Calculated properties

compound & system & method & remark & ¹¹⁵In quadrupolar coupling constant C_Q [MHz] \\
\hline
low-density amorphous InGaZnO$_4$ (4.75 g/cm³) & In atom (bonded to 5 O; to 6 O without the defect; 2.23 Å from the defect) at an O vacancy (charge +2; the missing O was bonded to 3 In; nearest metals In at 2.2 Å, In at 2.3 Å, In at 2.6 Å, Ga at 3.3 Å and Zn at 3.7 Å) & LAK on r2SCAN geometries & such values missed their lab check, which had only other elements; a learned potential made the glass; includes a lasting rearrangement of the glass & 291 \\